Formula  Symmetry  Case  Functional  Remark  Result
Nb4O5  P42/nmc  C substituting for O (site 2 of 2), 1 in 20  DFT-HSE06  -  electronic density of states near the Fermi level (within about 0.4 eV) 0.223 states/eV per atom
Sr2ZnWO6  I4/m  (100) surface, 11.1 Å film  DFT-r2SCAN  -  ionization potential 5.81 eV
Ga3Al5PAs7  Pm  -  PET-OMAD-S (machine-learned potential)  -  K0 68 GPa
Hf4TiS4Se6  P3m1, trigonal  V_Se⁰ (site 2 of 6), 45 atoms/cell  r²SCAN+D3(BJ)  -  average outward breathing displacement of the defect's nearest neighbours 0.276 Å; max. displacement of host atoms 0.301 Å
MgYSc2Zn4  R-3m  La substituting for Y, 14.3% La  DFT-r2SCAN  -  electronic density of states near the Fermi level (within about 0.4 eV) 0.594 states/eV per atom
MgZr2  C2/m, monoclinic  -  DFT-PBEsol  -  electronic density of states near the Fermi level (within about 0.4 eV) 0.921 states/eV per atom
As2O3 (diarsenic trioxide)  -  nanosheet  HLE17  -  ionization potential 7.74 eV
YRhPtSi2  P4/nmm  neutral Pt-on-Y antisite, 40-atom cell, from the pure elements  WC  doubtful: it includes the strain energy of another functional's geometry  defect formation energy 3.89 eV
Co7Ga  Fm-3m, cubic  Sn_Ga, 1/4 substitution  r²SCAN+rVV10  -  substitution energy 1.15 eV
V2AlN  P63/mmc, hexagonal  Vac_Al⁰, 32 atoms/cell  PBEsol+DMFT  -  long-time d-shell moment in the paramagnet (maximum over sites) 0.223 Bohr magnetons; maximum instantaneous local moment of a d shell 1.850 Bohr magnetons
wurtzite-stannite CZGS  Pmn21, orthorhombic  Ag_Cu, 1/8 substitution  r²SCAN+SOC  doubtful: it includes the strain energy of another functional's geometry  substitution energy 0.53 eV
NiO  R-3m  Mn substituting for Ni, 1 in 14  PBEsol+U  -  total spin magnetic moment of the cell 3 Bohr magnetons; maximum atom-resolved spin moment 4.407 Bohr magnetons
Cs2PdSeTe  Imm2  neutral Cs interstitial, 35-atom cell  DFT-r2SCAN  -  max. displacement of host atoms 1.184 Å
LaAl  Cmcm, orthorhombic  -  HSE12s  -  volume 26.8 A^3/atom
MnNiP  P4/nmm, tetragonal  (100) face, 8.4-Å-thick slab  r²SCAN+rVV10  -  net spin moment 1.17 μB/atom
FeAl6  Cmcm, orthorhombic  Ga_Al (site 2 of 3), 1/24 substitution  DFT-PBEsol  -  electronic density of states near the Fermi level (within about 0.4 eV) 0.344 states/eV per atom
Cd2Zn4S3Se3  Pmm2, orthorhombic  As_Se (site 2 of 3), 1/6 substitution  DFT-HSE06  -  calculated largest Eg near the Fermi energy 1.485 eV; calculated energy gap between occupied and unoccupied states 0.000 eV
La2CuIn7  P4mm, tetragonal  V_In⁰ (site 3 of 5), 30 atoms/cell  HSE12s  -  electronic density of states near the Fermi level (within about 0.4 eV) 0.311 states/eV per atom
Yb2Pd2In  P4/mbm, tetragonal  -  DFT-r2SCAN  -  lattice parameter a 7.496 Å; c lattice constant 3.873 Å
MnAu2Ga  Pmmm  neutral Au vacancy (site 2 of 2), 32-atom cell  r²SCAN+rVV10  -  electronic density of states near the Fermi level (within about 0.4 eV) 0.361 states/eV per atom; total spin magnetic moment of the cell 0.052 Bohr magnetons; maximum atom-resolved spin moment 4.277 Bohr magnetons
W7Cr6  R-3m, rhombohedral  (10-11) face, 4.1-Å-thick slab  DFT-r2SCAN  -  work function 4.43 eV
Y2RuIn3  P63/mmc, hexagonal  In_Ru⁰, 36 atoms/cell  DFT-HSE06  -  electronic density of states near the Fermi level (within about 0.4 eV) 0.379 states/eV per atom
FeGa3  P42/mnm  -  DFT-HSE06  -  calculated largest Eg near the Fermi energy 0.969 eV; calculated energy gap between occupied and unoccupied states 0.969 eV
AgC2N3 (silver(I) dicyanamide)  Pnma, orthorhombic  Mg_Ag, 1/8 substitution  r²SCAN+rVV10  doubtful: it relaxed to a cell whose proportions differ from the given one's by over 8%  substitution energy -2.01 eV
Ti3Pt2Si3  Cmcm, orthorhombic  Nb_Ti (15-fold site), 1/18 substitution  DFT-PBEsol  -  substitution energy 0.35 eV
Ti6CuGa2  P-62m, hexagonal  (10-10) face, 12.6-Å-thick slab  DFT-r2SCAN  -  work function 4.14 eV
CsRb3Br4F4  Amm2  -  optB86b-vdW  doubtful: it includes the strain energy of another functional's geometry  energy of mixing ΔE_mix (reference states: RbBrF and CsBrF, both in space group I4/mmm) 6.287 meV atom⁻¹
AgCuHgGeTe4  I-4, tetragonal  Ga_Hg, 1/5 substitution  vdW-DF-C09  doubtful: it includes the strain energy of another functional's geometry  substitution energy -0.18 eV
Ba4In4AsP3  Pm, monoclinic  -  DFT-HSE06  doubtful: it includes the strain energy of another functional's geometry  energy of mixing ΔE_mix (reference states: BaInP and BaInAs, both in space group Pnma) 1.414 meV atom⁻¹
Nb2Ru3In  P4/mmm, tetragonal  (110) face, 4.5-Å-thick slab  DFT-HSE06  doubtful: it includes the strain energy of another functional's geometry  specific surface energy 1.95 J/m²
Ta4NiPt  I422  -  DFT-r2SCAN  -  ρ 16.36 g/cc; average nearest-neighbour interatomic distance 2.622 Å; mean interatomic distance between nickel and its 10 nearest neighbouring atoms 2.649 Å; mean interatomic distance between platinum and its 10 nearest neighbouring atoms 2.649 Å
In3GaSe2S2  Pm, monoclinic  -  r²SCANh  -  calculated largest Eg near the Fermi energy 1.529 eV; calculated energy gap between occupied and unoccupied states 1.529 eV